HSE06 ΔSCF on r2SCAN+rVV10 geometries gives a C atom (in C9H17N2O3Ti; bonded to 3 H and N; one of 4 alike) of the adsorbed product of the step O-Ti(C5H5)(NMe2)2* + O3 → O-Ti(NMe2)2(C5H5O3)* (earlier: TiCp(NMe2)3 binds at O-H and loses NMe2 as HNMe2) on α-cristobalite SiO2(101) slab with single (Q3) silanols at a coverage of 4.9 nm⁻² (0.61 nm⁻² coverage) (remark: not checked against measurements; the product may have lower forms) a core-level C 1s binding-energy shift (relative to C bonded to 3 H and N in gaseous TiCp(NMe2)3) of 0.62 eV.